crystal & method & remark & (2+/1+) CTL above the VBM [eV] & (2+/1+) CTL below the CBM [eV] & ε(+2/+1) − E_vac [eV] & (1-/2-) CTL above the VBM [eV] & (1-/2-) CTL below the CBM [eV] & ε(-1/-2) − E_vac [eV] \\
\hline
free-standing 2H-MoTe2 monolayer with Te at the Mo site & r2SCAN+rVV10 + spin-orbit coupling & such values missed their lab check & -0.64 & 1.68 & -5.59 & 1.49 & -0.45 & -3.45 \\